Simulation summary

| Compound | Case | Functional | Remark | Average magnitude of C_Q(⁷¹Ga) over 24 such Ga sites [MHz] | Smallest magnitude of the ⁷¹Ga quadrupole coupling constant C_Q over 24 sites where the metal is Ga [MHz] | Maximum absolute ⁷¹Ga quadrupolar coupling constant C_Q among 24 sites where that atom is Ga [MHz] | 1σ spread of the ⁷¹Ga NQCC (C_Q, absolute value) across 24 Ga-occupied sites [MHz] |
|---|---|---|---|---|---|---|---|
| amorphous InGaZnO4 of low density (5.24 g/cm³) | metal with a share of the trapped electrons at an O vacancy (charge 0) | LAK on r2SCAN geometries | such values missed their lab check; a learned potential made the glass; some sites aren't minima in HSE06; some sites include a lasting rearrangement of the glass | 21.2 | 9.8 | 37.8 | 7.5 |